a-Ta2O5 with a surface OH coverage of 4.7 per nm², HfCl4 adsorbed on a full inhibitor layer of butylphosphonic acid (bound by BuPO3H2 + OH* → PC4H10O3* + H2O; 4.7 per nm²), less one molecule per cell,, A = 1.27 nm² per cell; HSE06-D3(BJ)//r²SCAN+rVV10 (remark: not checked against measurements; includes a rearrangement of the surface; one patch of a glass that a learned potential made; the reference layer relaxed to a lower form; the slab has a lower form); molecular adsorption energy (negative if bound): -1.74 eV
dissociation of gaseous ScI2(OH) into ScI2 and OH; ωB97M-V//ωB97X-D3(BJ) (remark: not checked against measurements; unsure, as CCSD(T) disagrees); bond dissociation energy at 0 K: 5.30 eV
amorphous MoO3 with 4.1 × 10¹⁴ OH/cm² (model of Mo native oxide), reaction O-[C6H11]* + MoCl5 → O-MoCl4* + [C6H11]Cl at a full inhibitor layer of 3-hexyne (bound by hexyne + H* → C6H11*; 2.7 per nm²), A = 1.46 nm² per cell; optB88-vdW//r²SCAN+rVV10 (remark: not checked against measurements; one patch of a glass that a learned potential made); reaction energy (from the separated reactants to the adsorbed products): -0.59 eV; reaction energy (from the separated reactants to the separated products): 0.25 eV
Ti(NH)Cl4 adsorbed on the N/Ti-terminated TiN(100) surface; rev-vdW-DF2; shortest bond from adsorbate Ti to surface N: 2.23 Å; shortest bond from adsorbate Ti to surface Ti: 2.97 Å; shortest bond from adsorbate Cl to surface Ti: 2.42 Å; shortest bond from adsorbate N to surface Ti: 1.95 Å; longest Ti-Cl bond length within the adsorbate: 2.62 Å; Ti-N bond length within the adsorbate: 1.86 Å